DFT results

| Formula | System | Theory | Remark | Result |
|---|---|---|---|---|
| Ru(0001) slab with H adatoms in threefold fcc sites at full monolayer coverage | C atom (in a molecule with no bond to the surface; bonded to 3 H and C; one of 2 alike) of intact adsorbed SiMe3(NEt2), 0.99 nm⁻² coverage | PBEsol ΔSCF on r2SCAN+rVV10 geometries | not checked against measurements; at best metastable, as a reacted form is lower | core-level C 1s binding-energy shift (relative to C bonded to 3 H and C in gaseous SiMe3(NEt2), after adding the adsorbate-free surface's work function) -1.07 eV |
| alpha-quartz SiO2 | Tc(Si) defect, charge -1, spin 2, about C2 symmetry, nucleus: O with 1 Si at 1.57 Å and 1 Tc at 1.93 Å, 1.93 Å from the atom with the most spin, mean of 2 alike | PBEsol on HSE06 geometries | - | ¹⁷O isotropic hyperfine coupling constant -6.41 MHz; A_dip(¹⁷O) (A∥ = A_iso + 2A_dip) 2.25 MHz; quadrupolar coupling constant χ of oxygen-17 -3.39 MHz; Voronoi spin population of the atom 0.181 electrons |
| bare Pt(111) surface | surface Pt atom (bonded to 9 Pt, and to In of the adsorbate; level with the adsorbate-free surface's top heavy atom; one of 3 alike) beside the adsorbed product of the step InMe3 → InMe2* + Me*, 0.94 nm⁻² coverage | r2SCAN+rVV10 | the program warned about the relaxation's electronic state; the product may have lower forms | minimum Pt–Pt bond length 2.76 Å; length of the longest platinum–platinum bond 2.82 Å; distance from surface Pt to the bonded In atom of the adsorbate 2.84 Å |
| the reaction CH3NCH* → CH3NC* + H* on Al/Ru-terminated RuAl(110) | - | harmonic transition-state theory on optB88-vdW//rev-vdW-DF2 | the same calculation in rev-vdW-DF2 missed its lab check on barriers | log10(k1/s⁻¹), forward step, T = 200 °C 8.0; log10(k1/s⁻¹), forward step, T = 300 °C 9.2; log10(k1/s⁻¹), forward step, T = 400 °C 10.1; log10 of the reverse rate coefficient in s⁻¹ per surface site at 300 °C, for unit coverages of the reacting species 6.8 |